[PBEsol+D3(BJ)-ATM] Al2Se5 (space group No. 87), (001) biaxial strain, ε = +1% (remark: without LO-TO splitting): ω_max(Γ) = 406 cm^-1
[rev-vdW-DF2] ZrSi2-type HfGe2, +2% [001] uniaxial strain (remark: without LO-TO splitting): ω_max(Γ) = 207 cm^-1
[r2SCAN meta-GGA] Ba3Zr2PbO9 (space group No. 164), (0001) biaxial strain, ε = -1.5% (remark: without LO-TO splitting): ω_max(Γ) = 797 cm^-1
[DFT (PBEsol)] ZrAgZn2 (space group No. 216) (remark: without LO-TO splitting): ω_max(Γ) = 201 cm^-1
[MACE-MPA-0 (machine-learned potential)] SrIrRhO6 (space group No. 149) (remark: without LO-TO splitting): ω_max(Γ) = 598 cm^-1
[PET-MAD-S 1.6 (machine-learned potential)] InGa5P3As3 (space group No. 156) (remark: without LO-TO splitting): ω_max(Γ) = 361 cm^-1
[DFT (PBEsol)] BaSr3Ni4Si4 (space group No. 107), (100)-plane biaxial strain: +2.25%, cell clamped out of plane (remark: without LO-TO splitting): ω_max(Γ) = 352 cm^-1
[PET-OMat-S (machine-learned potential)] MgZn4Se3Te2 (space group No. 160) (remark: without LO-TO splitting): ω_max(Γ) = 306 cm^-1